Computed values

Within vdW-DF2, a (11-20) film of TiZnGa (about 8 Å thick, with In for the outermost Ga) is found to have a density of states within about 0.2 eV of the Fermi level of 0.704 states/eV per atom. A phosphorus atom occupying an arsenic lattice site in AsCsZn in C2/m (1 in every 12 substituted) was studied in DFT-r2SCAN, where its lattice constant a equals 14.51 Å, its lattice constant b equals 4.188 Å, its lattice constant c equals 6.755 Å, its mean distance from the doped site to its 3 nearest neighbours equals 2.389 Å and its change in volume per atom equals -0.514 %. The (001) surface of PtS₂ (platinum disulphide) in Fd3̄m (10.0 Å thick film) was studied in HISS+SOC, where its computed smallest direct gap equals 1.424 eV. A neutral Ca vacancy in BaCaAu2Sb2 in P-3m1 (24-atom cell, from the pure elements) was studied in rMS-RPBEl (remark: doubtful: it includes the strain energy of another functional's geometry), where its defect formation energy equals 3.22 eV.